First-principles data

Formula  Symmetry  Case  Theory  Remark  Result
In3AlAs3Sb  Pmm2  S incorporated on the Sb sublattice, 1 in 4  PBEsol  -  calculated gap between filled and empty levels 0.000 eV
Ba3SnO  Imma  -  HSE06  -  calculated gap between filled and empty levels 0.035 eV
C40 chromium disilicide  -  Ca incorporated on the Cr sublattice, 1 in 9  DD-r2SCANH  doubtful: the moment doesn't fit the electron count, so bands are partly filled on this k-mesh  calculated gap between filled and empty levels 0.000 eV; net spin moment of the cell 1 μB; largest spin moment on one atom 0.339 μB
K2CrOF5  Cmcm  S incorporated on the F sublattice (site 2 of 3), 5% S  LDA  -  calculated gap between filled and empty levels 0.166 eV
CdAl2SnO6  P-3m1  Bi substituting for Cd, 1 in 4  LAK  -  calculated gap between filled and empty levels 0.000 eV
BaScCuSe3  Cmcm  Bi substituting for Se (6-fold site), 1 in 18  PBEsol  -  calculated gap between filled and empty levels 0.000 eV
ordered Si0.5Sn0.5  C2  Sb incorporated on the Sn sublattice (site 3 of 5), 1 in 15  r2SCAN+SOC  -  calculated gap between filled and empty levels 0.000 eV
Mo3Te4  R-3  B incorporated on the Te sublattice (3-fold site), 1 in 16  r2SCAN+SOC  -  calculated gap between filled and empty levels 0.000 eV
α-TeO2  P41212  Co substituting for Te, 1 in 8  HISS  -  calculated gap between filled and empty levels 1.708 eV; net spin moment of the cell 3 μB; largest spin moment on one atom 2.272 μB
chalcopyrite copper indium telluride  -  Co incorporated on the Cu sublattice, 1 in 8  HSE06  -  calculated gap between filled and empty levels 0.349 eV; largest spin moment on one atom 1.915 μB
ZrTi2Sn2S10  P3m1  neutral Li in an interstitial position, 45-atom cell  HSE06+D3(BJ)  -  calculated gap between filled and empty levels 0.000 eV
BiSb23Te24  P3m1  -  rVV10  -  calculated gap between filled and empty levels 0.000 eV
rock-salt SnTe  Fm-3m  -  EV93  -  calculated gap between filled and empty levels 0.159 eV
Y3ScIn4N8  Cm  neutral N vacancy (next to 4 In and 2 Y), 32-atom cell  MS1  -  calculated gap between filled and empty levels 0.000 eV
ordered HfSe1.5Te0.5  Pm  neutral Se-on-Te antisite defect, 24-atom cell  rev-vdW-DF2  -  calculated gap between filled and empty levels 0.198 eV
Hf2ZrSn2Se10  P-3m1  neutral Zr-on-Sn antisite defect, 45-atom cell  TM  -  calculated gap between filled and empty levels 0.096 eV